PBEsol run on Mo2 N6 V3 Zr1 [P3m1], neutral missing zirconium atom, supercell size: 48 atoms, reference: pure elements finished: formation energy E_f = 2.46 eV
PBEsol run on ordered Cd₀.₇₅Hg₀.₂₅Se₀.₅Te₀.₅ [Amm2], neutral selenium-on-mercury antisite, supercell size: 32 atoms, reference: pure elements finished: formation energy E_f = 1.50 eV
HSE06 run on La3GeSe2 [Immm], neutral Se interstitial, 30-atom cell, from the pure elements (remark: doubtful: it includes the strain energy of another functional's geometry) finished: formation energy E_f = 0.41 eV
PBEsol run on Ag1 F6 Ru1 [R3̄], neutral interstitial silver, supercell size: 32 atoms, reference: pure elements finished: formation energy E_f = 0.78 eV
HSE06 run on AgNi2GaF8 [Cmmm], neutral F vacancy (2-fold site), 24-atom cell, from the pure elements (remark: doubtful: it includes the strain energy of another functional's geometry) finished: formation energy E_f = 4.38 eV
MACE-MPA-0 (machine-learned potential) run on Ga1 O6 Sr2 Ti1 [Fm3̄m], neutral interstitial oxygen, supercell size: 30 atoms, reference: pure elements finished: formation energy E_f = 1.40 eV
SCAN+rVV10 run on MgHgZn4S6 [P3m1], neutral Zn vacancy (site 3 of 4), 36-atom cell, from the pure elements (remark: doubtful: it includes the strain energy of another functional's geometry) finished: formation energy E_f = 4.50 eV
SevenNet-l3i5 (machine-learned potential) run on Mo2 N3 Ti2 [I4/mmm], neutral missing nitrogen atom (next to 4 Mo and 2 Ti), supercell size: 35 atoms, reference: pure elements finished: formation energy E_f = 1.41 eV
r2SCAN+D3(BJ) run on Ge1 O8 Zr3 [I4̄2m], neutral interstitial oxygen, supercell size: 24 atoms, reference: pure elements finished: formation energy E_f = 2.26 eV
HSE06 run on Br5 Fr2 Nb1 Se1 [I4mm], neutral interstitial helium atom, supercell size: 36 atoms, reference: pure elements (remark: doubtful: it includes the strain energy of another functional's geometry) finished: formation energy E_f = 0.16 eV
PBEsol run on Ca1 O3 Pd1 [Cmcm], neutral missing oxygen atom (4-fold site), supercell size: 30 atoms, reference: pure elements finished: formation energy E_f = 2.19 eV
PBEsol run on O6 Ru1 Te1 Tl1 [P312], neutral missing oxygen atom, supercell size: 27 atoms, reference: pure elements finished: formation energy E_f = 2.20 eV